r²SCAN+rVV10 predicts that a single Co adatom at an A step (with a square microfacet) of Ag(111) (remark: this method missed its lab check on metal adatoms) has an adatom adsorption energy at the lower step edge, referenced to the isolated atom (negative if bound) of -3.321 eV.